- Cl-covered Si(111), reaction P(SiH3)3(g) + Cl* → P(SiH3)2* + SiH3Cl(g) (exchange with a surface group; the two bonds swap partners) at a surface Si atom, 1.15 nm² cell: r²SCAN+rVV10 change in outward dipole moment per cell from the initial surface to the transition state 0.07 e Å, net Hirshfeld charge on the reacting Cl centre at the saddle point -0.20 e, net Hirshfeld charge on the reacting P centre at the saddle point -0.01 e, Δμz per cell (z outward, surface after the step minus surface before, any gaseous product removed) 0.16 e Å
- amorphous InGaZnO4 bearing 6.9 OH per nm², with adsorbed CF2, molecular adsorption, coverage 0.86 nm⁻²: r²SCAN+rVV10 (remark: one small patch, and a learned potential made the glass; the surface is metastable, as it has a lower form; a bond of the surface opens) adsorbate net charge from Bader analysis 0.01 e, vacuum-level change caused by the adsorbate 0.44 eV
- SiCl2SiCl3 adsorbate on TaSi2(10-12), Si-terminated: rev-vdW-DF2 nearest surface Ta distance from adsorbate Si 2.63 Å, shortest bond from adsorbate Si to surface Si 2.93 Å, longest Cl–Si bond in the adsorbed species 2.15 Å, d(Si–Si) in the adsorbate 2.37 Å
- fluorinated α-Al2O3(0001), with 15.3 bridging F per nm², etch step *AlF3 + *O + HF(g) + H2O(g) → *AlF3-F + *O-H + H2O(g) (HF splitting its H-F bond over AlF3 and O, with H2O as the proton's relay), periodic slab with a lateral area of 1.37 nm²: rev-vdW-DF2//r²SCAN+rVV10 (remark: not checked against measurements) co-adsorption energy of the two reactant molecules (negative if bound) -0.65 eV
- an isolated pair of neutral Cl and Zr atoms, lowest electronic state found, relative to the separate atoms: scalar-relativistic MP2 (remark: not checked against measurements; less sure, as one determinant describes the pair poorly) pair interaction energy at an interatomic distance of 1.8 Å -0.816 eV, pair interaction energy at an interatomic distance of 2 Å -3.627 eV
- Ru (0001), bare, reaction MoO2Cl2 → MoO2Cl* + Cl* at a full inhibitor layer of bis(dimethylamino)dimethylsilane (bound by SiMe2(NMe2)2 → SiC6H17N2* + ½ H2; 1.9 per nm²), less one molecule per cell,, 1.57 nm² periodic slab, gas held at 10 Pa: transition-state theory on r²SCAN+rVV10 (remark: not checked against measurements; an upper limit; with estimated vibrations) log10 of the reaction probability at 400 °C 0.0
- La2Rh7 (R-3m), r2SCAN structure: r²SCAN + Boltzmann transport with a constant mean free path (remark: this method missed its lab check; the bands' parts of the mean Hall coefficient nearly cancel, so unequal scattering could change even its sign; so anisotropic that a polycrystal's value can lie far from the mean) apparent carrier density 1/(e·abs(⟨RH⟩)) at 295 K 7.88 ×10²² cm⁻³, μ_Hall/ℓ (T = 295 K, MFP ℓ in nm) 0.586 cm²/Vs
- N(CH3)2(ads) → CH3NCH2(ads) + H(ads) on Ni-terminated δ-Ni2Si(100) (axes b < a < c): harmonic transition-state theory on RPBE//rev-vdW-DF2 log10(k1/s⁻¹), forward step, T = 200 °C 8.0, log10(k1/s⁻¹), forward step, T = 300 °C 9.0, log10(k1/s⁻¹), forward step, T = 400 °C 9.7, log10(k_rev/s⁻¹) at 300 °C, per site at unit coverages 7.2
- rutile TiO2 with 1 Be substituting for Ti and 1 Be interstitial per 16 formula units, lowest arrangement found, stress-free, space group C2/m, the ideal rutile cell's axes a ≤ b, single domain at 0 K and fixed strain: DFT-LDA (remark: the same calculation in r2SCAN+rVV10 missed its lab check; the rutile cell is partly reconstructed; the rutile cell can't hold a distortion that may lower it; undoped rutile TiO2 comes out much too soft) lowest eigenvalue of ε(0) 70.4, intermediate principal static dielectric constant 132, largest principal static dielectric constant 187
- wurtzite AlN (P63mc, #186), H–vacancy defect pair (H_{i}–V_{Al}), global-minimum configuration found for each charge state: r²SCAN (remark: not checked against measurements) lowest of the three principal elastic dipole components, charge -1, Fermi level pinned to the VBM (positive = lattice dilation) -4.6 eV, middle principal elastic dipole moment at charge -1, Fermi level at VBM (sign convention: positive expands the crystal) 8.0 eV, largest principal value of the elastic dipole tensor in charge state -1 with the Fermi level at the VBM (positive for lattice expansion) 9.7 eV
- the gas-phase dissociation HNCO⁻ → NCO + H⁻, parent molecule: isocyanic acid: ωB97M-V//ωB97X-D3(BJ) (remark: not checked against measurements; the ion is at best metastable) ΔE_diss(0 K) 3.42 eV
- gaseous AuS⁻, singlet, anion of: gold monosulfide: ωB97X-D3(BJ) Hirshfeld atomic charge of Au -0.24 e, Hirshfeld atomic charge of S -0.76 e